DFT results

crystal, symmetry, theory, remark, top optical phonon [cm⁻¹]
In2PSb, P3m1, PBE+D3, without LO-TO splitting, 288